Task: estimate the vdW-DF2 result for Sn2Ir2Mg (space group P-3m1, #164).
Answer: volume 21.4 Å³ per atom

Task: estimate the GGA-PBEsol result for TiTaSiC3 (space group P3m1, #156).
Answer: volume 12.3 Å³ per atom